[r2SCAN] extra W atom in amorphous SiOₓ with x = 1.5, total cell charge +2, mean over cells of the lowest-energy site (remark: this method missed its lab check; the glass is a bond-switching model): distance from W to its nearest neighbor = 2.20 Å
[HSE06] monoclinic HfO2 (P21/c), interstitial W, net spin 1 μB at charge +1 and 0 μB at charge 0 (remark: the spin is unsure; such energies were too low in their lab check): Eem for electron capture at q = +1 (vertical, if radiative) = 0.45 eV, vertical photoionization energy for electron emission from charge state 0 = 2.16 eV
[LAK on r2SCAN geometries] amorphous InGaZnO_x (In/Ga/Zn molar ratio 2/3/1), O atom (bonded to 3 In and 1 Zn at 2.04 to 2.31 Å), quenched sample no. 4, free of defects (remark: such values missed their lab check; a learned potential made the glass): ¹⁷O C_Q = -3.62 MHz
[r2SCAN] AlP (F-43m), Cu on Al's site at the P core of the 30° Shockley partial, Burgers vector 1/6⟨112⟩, line along ⟨110⟩, glide plane (111), core structure: glide set, with its core atoms paired along the line, one defect per 15.5 Å of line: nearest-neighbour distance of Cu in the bulk, charge state -1 = 2.31 Å, Lowdin charge of Cu, bulk defect in charge state -1 = 0.86 e, Hirshfeld magnetic moment of Cu in the bulk in charge state -1 = 0.32 μ_B
[r2SCAN+rVV10] clean Si(001)-(2×1) terraces separated by rebonded SB steps, reaction Ge2H6(g) → Ge2H5* + H* (dissociative adsorption) at the two atoms of the upper terrace's last dimer (bare Si and bare Si), surface supercell of 4.73 nm² (remark: the steps were kept buckled, though a level form with spins is lower in some methods): ZPE contribution to the surface reaction barrier Ea, referenced to the adsorbed reactant = -0.01 eV, ZPE correction to the transition state energy, referenced to the separated reactants = -0.01 eV, change in zero-point energy on adsorption, before reaction = 0.00 eV, ZPE(product) − ZPE(separated reactants) = 0.04 eV
[harmonic transition-state theory on RPBE//rev-vdW-DF2] the reaction MoF5* → MoF4* + F* on Si-terminated Mo3Si(110) precovered with 5.9 CH3 per nm², 1.35 nm² cell (remark: the layer rearranges into a higher form than its reference, and a lower one may exist; the surface itself rearranges; may be too fast, as any rise to the separated fragments isn't counted; further bonds break past the saddle; the reactant is unbound in this method, so this means little): log10(kf/s⁻¹) at 200 °C = 8.6, log10(kf/s⁻¹) at 300 °C = 9.4, log10(kf/s⁻¹) at 400 °C = 9.9
[r2SCAN-D4//ωB97X-D3(BJ)] pre-reactive complex of the abstraction Ga(C₂H₅)₃ + Cl → Ga(C₂H₄)(C₂H₅)₂ + HCl in the gas phase, spin-1/2 state (remark: not checked against measurements): enthalpy relative to the separated reactants at 298 K = -233.8 kJ/mol
[HSE06 on r2SCAN geometries] Ga₂O₃ in the amorphous state, Ga atom (bonded to 4 O; 3.92 Å from the defect) at interstitial H (charge -1; as H on metal; nearest metals Ga at 1.5 Å, Ga at 2.6 Å, Ga at 2.6 Å, Ga at 2.7 Å and Ga at 3.4 Å) (remark: such values missed their lab check; a learned potential made the glass; usually not the lowest form at this charge): ⁷¹Ga quadrupole coupling constant (C_Q) = -13.8 MHz